First-principles data

| crystal | space group | method | remark | result |
|---|---|---|---|---|
| T2-Ta5SiB2 | I4/mcm | DFT (r2SCAN) | - | ρ 14.21 g/cc; E$_{hull}$ (compound itself excluded from the hull) -38 meV atom⁻¹; cohesive energy E$_{c}$ 7.84 eV per atom; DOS at E$_{F}$ 0.30 per eV per atom |
| PbCN2 | Pnma | hybrid DFT (HSE06) | - | calculated band gap 2.51 eV |
| LiGe$_{2}$N$_{3}$ | Cmc2$_{1}$, No. 36 | DFT (r2SCAN) | without LO-TO splitting | top zone-centre optical mode 880 cm^-1 |
| ZrNiBi | F-43m | phonons alone in PBEsol, at 300 K | - | electron mean free path at 300 K 2.6 nm |
| SrAu2Al2 | I4/mmm | DFT (r2SCAN) | - | flat-surface solar absorptance 32 %; −ε$_{1}$/ε$_{2}$ at 633 nm 0.56; spectral reflectance at 633 nm 63 %; visible light transmittance of a film 10 nm thick 25 %; difference in %R between polarizations (λ = 633 nm) 18 points; ratio of the second-largest to the largest principal plasma energy 1 |
| Ba$_{4}$SnS$_{4}$F$_{4}$ | I$\bar{4}$2m, No. 121 | DFT (r2SCAN) | - | ρ 4.42 g/cc; E$_{hull}$ (compound itself excluded from the hull) 49 meV atom⁻¹; cohesive energy E$_{c}$ 4.86 eV per atom |
| PdAu$_{2}$ | C2/m, No. 12 | DFT (r2SCAN) | - | magnetic moment 0.00 μ_B/atom |
| Tl$_{2}$PdSiS$_{4}$ | I4/mcm, No. 140 | hybrid DFT (HSE06) | - | calculated E$_{g}$ (direct) 1.48 eV |